Computed values

a-InZnO (In:Zn = 2:1), In atom (bonded to 5 O; to 6 O without the defect; 2.12 Å from the defect) at an O vacancy (charge 0; the missing O was bonded to 3 In and 1 Zn; nearest metals In at 1.6 Å, In at 2.1 Å, In at 2.4 Å, Zn at 2.7 Å and In at 3.7 Å); r2SCAN meta-GGA (remark: such values missed their lab check, which had only other elements; a learned potential made the glass; it may ionize in a larger cell); quadrupole coupling C_Q of ¹¹⁵In: 193 MHz; field-gradient asymmetry η: 0.22
amorphous In-Zn oxide (In:Zn = 5:1), In atom (bonded to 6 O; to 7 O without the defect; 3.50 Å from the defect) at an O vacancy with one H 2.1 Å away (charge -1; as H on metal; the missing O was bonded to 3 In; the metals nearest to the vacant site are In at 1.7 Å, In at 1.8 Å, In at 2.2 Å, In at 3.6 Å and In at 3.9 Å); HSE06 on r²SCAN geometries (remark: such values missed their lab check, which had only other elements; a learned potential made the glass; the structure isn't a minimum in HSE06; metals trap two of the electrons, and in HSE06 such forms are almost never as stable as charge +1); quadrupole coupling C_Q of ¹¹⁵In: 191 MHz
amorphous-phase In2O3, In atom (bonded to 6 O at 2.05 to 2.46 Å), no defects, quench #7; r²SCAN with semicore states (remark: such values missed their lab check, which had only other elements; a learned potential made the glass; the sign means little, as η is near 1); quadrupole coupling C_Q of ¹¹⁵In: -128 MHz
amorphous In-Ga-Zn oxide (In:Ga:Zn = 3:2:1), In atom (bonded to 6 O; 2.96 Å from the defect) at interstitial H (charge -1; as a hydroxyl; nearest metals Zn at 2.2 Å, Zn at 2.4 Å, Zn at 2.5 Å, In at 3.0 Å and In at 3.1 Å); LAK on r²SCAN geometries (remark: such values missed their lab check, which had only other elements; a learned potential made the glass; the structure isn't a minimum in HSE06; it may ionize in a larger cell; metals trap two of the electrons, and in HSE06 such forms are almost never as stable as charge +1; the sign means little, as η is near 1); quadrupole coupling C_Q of ¹¹⁵In: 217 MHz
a-InGaO (In:Ga = 2:1), In atom (bonded to 4 O; to 5 O without the defect; 3.03 Å from the defect) at interstitial H (charge -1; as a hydroxyl; nearest metals In at 2.8 Å, In at 2.8 Å, In at 3.0 Å, In at 3.0 Å and In at 3.2 Å); HSE06 on r²SCAN geometries (remark: such values missed their lab check, which had only other elements; a learned potential made the glass; metals trap two of the electrons, and in HSE06 such forms are almost never as stable as charge +1; includes a lasting rearrangement of the glass); quadrupole coupling C_Q of ¹¹⁵In: 258 MHz
amorphous In-Ga oxide (In:Ga = 3:1), In atom (bonded to 6 O; 2.60 Å from the defect) at interstitial H (charge +1; as a hydroxyl; nearest metals In at 2.4 Å, In at 2.6 Å, In at 2.6 Å, In at 2.8 Å and In at 2.9 Å); r2SCAN meta-GGA (remark: such values missed their lab check, which had only other elements; a learned potential made the glass); quadrupole coupling C_Q of ¹¹⁵In: -116 MHz; field-gradient asymmetry η: 0.86